DFT results

alpha-ZrNCl (space group Pmmn) | r²SCAN+D4 | lowest optical vibration 82 cm⁻¹ | highest vibration at Γ, with the longitudinal shift 722 cm⁻¹ | total width of the hyperbolic ranges 370 cm⁻¹
brannerite-type V2ZnO6 | r²SCAN+rVV10 | lowest optical vibration 78 cm⁻¹ | highest vibration at Γ, with the longitudinal shift 975 cm⁻¹ | total width of the hyperbolic ranges 673 cm⁻¹
tetragonal AlBe4NaP4 (space group I-4m2) | r²SCAN+rVV10 | lowest optical vibration 68 cm⁻¹ | highest vibration at Γ, with the longitudinal shift 629 cm⁻¹ | frequency of Na in step with its own copies 104 cm⁻¹
cubic ZrRb2Br6 (space group Fm-3m) | r²SCAN+rVV10 | lowest optical vibration -9 cm⁻¹ | highest vibration at Γ, with the longitudinal shift 264 cm⁻¹
trigonal Au3TlSe2 (space group P-3m1) | r²SCAN+rVV10 | lowest optical vibration 20 cm⁻¹ | highest vibration at Γ, with the longitudinal shift 250 cm⁻¹ | frequency of Tl in step with its own copies 31 cm⁻¹
NiSi5P4 (space group I-4) | r²SCAN+rVV10 | lowest optical vibration 166 cm⁻¹ | highest vibration at Γ, with the longitudinal shift 521 cm⁻¹
Hf(SCN)2S (space group C2/m) | r²SCAN+rVV10 | lowest optical vibration 33 cm⁻¹ | highest vibration at Γ, with the longitudinal shift 2155 cm⁻¹ | total width of the hyperbolic ranges 420 cm⁻¹ | lowest polar vibration 46 cm⁻¹
cubic Na3SbSe4 | r²SCAN+rVV10 | lowest optical vibration 63 cm⁻¹ | highest vibration at Γ, with the longitudinal shift 267 cm⁻¹ | frequency of Na in step with its own copies 124 cm⁻¹
tetragonal NdPb2NaS4 (space group P4/mmm) | r²SCAN+rVV10 | lowest optical vibration 22 cm⁻¹ | lowest polar vibration 22 cm⁻¹ | width of negative permittivity between 30 and 330 cm⁻¹ 100 cm⁻¹
Cs2SnGeBr6 (space group R3m) | r²SCAN+rVV10 | lowest optical vibration -9 cm⁻¹ | highest vibration at Γ, with the longitudinal shift 186 cm⁻¹
cubic TlK3F4 (space group Pm-3m) | r2SCAN | lowest optical vibration -38 cm⁻¹
trigonal BeMg2Br6 (space group P-31m) | r²SCAN+rVV10 | lowest optical vibration 48 cm⁻¹ | highest vibration at Γ, with the longitudinal shift 388 cm⁻¹ | total width of the hyperbolic ranges 249 cm⁻¹
tetragonal Th2SrN2F4 (space group I4/mmm) | r²SCAN+rVV10 | lowest optical vibration 79 cm⁻¹ | highest vibration at Γ, with the longitudinal shift 645 cm⁻¹ | total width of the hyperbolic ranges 419 cm⁻¹
tetragonal NbOCl3 (space group P-42_1m) | r²SCAN+D4 | lowest optical vibration 25 cm⁻¹ | highest vibration at Γ, with the longitudinal shift 870 cm⁻¹ | total width of the hyperbolic ranges 291 cm⁻¹ | lowest polar vibration 161 cm⁻¹
orthorhombic GeSe | r²SCAN+rVV10 | lowest optical vibration 35 cm⁻¹ | highest vibration at Γ, with the longitudinal shift 236 cm⁻¹
tetragonal CdRb2SiTe4 (space group I-42m) | r²SCAN+rVV10 | lowest optical vibration 41 cm⁻¹ | highest vibration at Γ, with the longitudinal shift 358 cm⁻¹ | frequency of Rb in step with its own copies 78 cm⁻¹